{"formula": "CaNi2Al3", "sg": "Cmcm", "xc": "r2SCAN", "mean Bader effective charge QB of Ca [e]": 1.33, "mean Bader effective charge QB of Ni [e]": -2.39, "mean Bader effective charge QB of Al [e]": 1.15}